First-principles data

| compound | space group | system | method | hole effective mass m_h* harmonically averaged over directions [mₑ] |
|---|---|---|---|---|
| Mg4ZrSnO8 | P2/m, no. 10 | +1.5% (001) biaxial strain | rev-vdW-DF2 | 1.405 |